{"formula": "amorphous SiO2 with 4.1 OH per nm²", "case": "dicarbonyl(methylcyclopentadienyl)(nitrosyl)molybdenum adsorbed on a full inhibitor layer of bis(dimethylamino)dimethylsilane (bound by SiMe2(NMe2)2 + H* → SiC4H12N* + C2H7N; 2.1 per nm²), less one molecule per cell,, 1.45 nm² cell", "xc": "transition-state theory on HSE06-D3(BJ)//r2SCAN+rVV10", "remark": "not checked against measurements; one patch of a glass that a learned potential made; the reference layer relaxed to a lower form; the slab has a lower form; with estimated vibrations", "Arrhenius E_a for molecular desorption at 250 °C [eV]": 0.74, "log10 k_des (k_des in s⁻¹) for desorption of the intact molecule at 150 °C": 9.1, "log10 k_des (k_des in s⁻¹) for desorption of the intact molecule at 250 °C": 10.8, "log10 k_des (k_des in s⁻¹) for desorption of the intact molecule at 350 °C": 11.9}
{"formula": "bare TiN(100)", "case": "reaction TiI4 → TiI3* + I* at a full inhibitor layer of butanethiol (bound by BuSH → C4H9S* + ½ H2; 5.6 per nm²), 1.78 nm² cell, gas at 10 Pa", "xc": "transition-state theory on optB88-vdW//r2SCAN+rVV10", "remark": "not checked against measurements; from a constrained structure, not a true saddle; its electronic state is in doubt; the final products' energy is unknown; the inhibitors move aside, over an unknown barrier; the reference layer relaxed to a lower form; with estimated vibrations", "lg(r_net / s⁻¹) per site, competing pathways excluded, T = 250 °C": -31.9, "lg(r_net / s⁻¹) per site, competing pathways excluded, T = 400 °C": -25.1, "lg(r_net / s⁻¹) per site, competing pathways excluded, T = 550 °C": -20.8}
{"formula": "clean (110) facet of W", "case": "Mo(CO)6 adsorbed on a full inhibitor layer of methanethiol (bound by MeSH → CH3S* + ½ H2; 8.1 per nm²), less one molecule per cell,, slab cell with a surface area of 1.48 nm²", "xc": "r2SCAN+rVV10", "remark": "not checked against measurements; the reference layer relaxed to a lower form", "molecular E_ads, negative for exothermic adsorption [eV]": -0.46}
{"formula": "aminated m-HfO₂(001) with 3.8 bridging NH₂/nm² and 3.8 bridging OH/nm²", "case": "reaction N-H* + HfCl4 → N-HfCl3* + HCl at a full inhibitor layer of butanethiol (bound by BuSH + NH2* → C4H9S* + NH3; 3.8 per nm²), less one molecule per cell,, slab cell with a surface area of 1.06 nm²", "xc": "optB88-vdW//r2SCAN+rVV10", "remark": "not checked against measurements; an unconfirmed saddle; the slab has a lower form", "transition-state energy relative to the separated reactants [eV]": 0.12, "surface reaction barrier starting from the adsorbed state [eV]": 2.12, "transition-state energy difference between the inhibited and uninhibited surfaces (inhibited − uninhibited, each at its best site) [eV]": 0.78}
{"formula": "clean (0001) facet of Ru", "case": "inhibitor layer of benzenethiol (bound by PhSH → C6H5S* + ½ H2), slab cell with a surface area of 1.57 nm²", "xc": "rev-vdW-DF2//r2SCAN+rVV10", "remark": "r2SCAN+rVV10 missed its lab check on layers' densities and losses", "reaction energy per added molecule from 0 to 0.6 per nm² [eV]": -4.14}
{"formula": "clean (111) facet of Cu", "case": "reaction Ru(EtCp)2 → C14H17Ru* + H* (by C-H scission; Ru(EtCp)2 = bis(ethylcyclopentadienyl)ruthenium) at a full inhibitor layer of butanoic acid (bound by nPrCOOH → C4H7O2* + ½ H2; 6.1 per nm²), less one molecule per cell,, slab cell with a surface area of 1.48 nm²", "xc": "r2SCAN+rVV10", "remark": "an unconfirmed saddle; the inhibitors move aside, over an unknown barrier", "reacting C-H distance at the transition state [angstrom]": 1.84, "reacting H-Cu distance at the transition state [angstrom]": 1.82, "reacting C-Cu distance at the transition state [angstrom]": 2.20}